pristine Ru(0001) compared to a-TiO2 with a surface OH density of 4.1 per nm², initial uptake of bis(cyclopentadienyl)ruthenium with no inhibitor, P_prec = 10 Pa by transition-state theory on optB88-vdW//r2SCAN+rVV10 (no better than guessing on published processes) (remark: r2SCAN+rVV10 missed its lab check on sticking probabilities; first steps on ideal surfaces, not a film's selectivity; one patch of a glass that a learned potential made; this approach missed its lab check on selectivity; uptake on Ru(0001) may be too high) -> log10 of the Ru(0001)/TiO2 uptake rate ratio at 250 °C 8.3, log10 of the Ru(0001)/TiO2 uptake rate ratio at 350 °C 7.7